Within MACE-MPA-0 (machine-learned potential), a scandium-for-tantalum substitution (site 2 of 2) in trigonal WNbTa₂S₈ (space group P3m1) (1 out of 6) (remark: doubtful: it includes the strain energy of another functional's geometry) is found to have a substitution energy of -0.43 eV. LaAuZnAs2 (space group P3m1) was studied in r2SCAN, where its lattice constant a equals 4.344 Å and its lattice constant c equals 6.981 Å.